Computed values

formula & space group & case & method & remark & highest zone-center phonon [cm⁻¹] \\
\hline
MoAl$_4$ & No. 87 & - & PBEsol & without LO-TO splitting & 376 \\
Fe$_2$GaC & No. 12 & - & r2SCAN & not the ground state; without LO-TO splitting & 624 \\
Li$_2$SiS$_3$ & No. 36 & - & r2SCAN & without LO-TO splitting & 593 \\
Tl$_2$HgSiSe$_4$ & No. 121 & +3% biaxial strain in the (100) plane & PBEsol & without LO-TO splitting & 384 \\